1. amorphous InGaZnO₄ generated with a cooling rate of 3 K/ps, Zn atom (bonded to 5 O; 3.60 Å from the defect) at interstitial H (charge -1; as H on metal; nearest metals Zn at 1.8 Å, In at 2.0 Å, In at 2.4 Å, Ga at 2.7 Å and Ga at 2.7 Å): HSE06 on r2SCAN geometries (remark: such values missed their lab check; a learned potential made the glass; usually not the lowest form at this charge) quadrupole coupling C_Q of ⁶⁷Zn -17.5 MHz